{"formula": "Hf4NiAl", "sg": "I422", "xc": "TASK", "density of states within about 0.4 eV of the Fermi level [states/eV per atom]": 0.941}
{"formula": "Cu2 Pd5 Sb1", "sg": "Fmmm, orthorhombic", "xc": "r²SCAN", "lattice constant a [Å]": 9.237, "lattice constant b [Å]": 9.237, "lattice constant c [Å]": 11.31}